DFT results

HSE06 on r2SCAN+rVV10 geometries run on Al₀.₇₅Sc₀.₂₅N in the flat-layer P6_3/mmc-type hexagonal structure (planarity imposed), with Mg on 2.08% and Si on 2.08% of cation sites, no applied stress, one SQS realization with cell contents Al₃₄Sc₁₂SiMgN₄₈ (remark: not checked against measurements) finished: VBM position with the wurtzite VBM as zero, anion-aligned = 1.22 eV, CBM relative to wurtzite CBM (aligned at the anions) = -0.40 eV
HSE06 on r2SCAN+rVV10 geometries run on zb-GaN:Zn,W with Zn on 25% and W on 8.33% of cation sites, no applied stress, one SQS realization with cell contents Ga₃₂Zn₁₂W₄N₄₈ (remark: not checked against measurements) finished: VBM position with the wurtzite VBM as zero, anion-aligned = -0.49 eV, CBM relative to wurtzite CBM (aligned at the anions) = 0.23 eV